First-principles data

Cu₄Ge (I4/m), (121) facet; RPBE (remark: on (121), next to Cu); dissociative adsorption barrier of gas-phase H₂ (RPBE): 0.766 eV; RPBE energy of the H₂ dissociation transition state relative to the gas-phase molecule and clean surface: 0.77 eV; E_ads(dissociated H₂, adjacent fragments, RPBE): -0.26 eV
chalcopyrite lithium indium ditelluride, (110) facet; RPBE (remark: on (110), next to In and Te); dissociative adsorption barrier of gas-phase H₂ (RPBE): 1.40 eV; RPBE energy of the H₂ dissociation transition state relative to the gas-phase molecule and clean surface: 1.40 eV; E_ads(dissociated H₂, adjacent fragments, RPBE): 1.17 eV
Nb₂TiC₃ (Immm), (010) facet; RPBE (remark: on (010), next to C and Ti); dissociative adsorption barrier of gas-phase H₂ (RPBE): 0.81 eV; RPBE energy of the H₂ dissociation transition state relative to the gas-phase molecule and clean surface: 0.81 eV; E_ads(dissociated H₂, adjacent fragments, RPBE): 0.77 eV
orthorhombic nickel monosilicide (Pnma), (011) facet; RPBE (remark: on (011), next to Ni); dissociative adsorption barrier of gas-phase H₂ (RPBE): 0.768 eV; RPBE energy of the H₂ dissociation transition state relative to the gas-phase molecule and clean surface: 0.77 eV
Ge₃SiTe₄ (Pmn2₁), (210) facet; RPBE (remark: on (210), next to Ge and Si); dissociative adsorption barrier of gas-phase H₂ (RPBE): 0.798 eV; RPBE energy of the H₂ dissociation transition state relative to the gas-phase molecule and clean surface: 0.80 eV
Cu4SbP10 (R3m), (10-11) surface; RPBE (remark: on the CuP3 side of (10−11), next to P); dissociative adsorption barrier of gas-phase H₂ (RPBE): 1.134 eV; RPBE energy of the H₂ dissociation transition state relative to the gas-phase molecule and clean surface: 1.13 eV; E_ads(dissociated H₂, adjacent fragments, RPBE): 0.20 eV
PbNi₂Sc₂ (Cmmm), (010) facet; RPBE (remark: on the Sc side of (010), nearest to Sc); dissociative adsorption barrier of gas-phase H₂ (RPBE): 0.01 eV; RPBE energy of the H₂ dissociation transition state relative to the gas-phase molecule and clean surface: 0.01 eV
GaY₃O (Cmcm), (010) facet; RPBE (remark: on (010), next to Y); dissociative adsorption barrier of gas-phase H₂ (RPBE): 0.04 eV; RPBE energy of the H₂ dissociation transition state relative to the gas-phase molecule and clean surface: 0.04 eV; E_ads(dissociated H₂, adjacent fragments, RPBE): -1.59 eV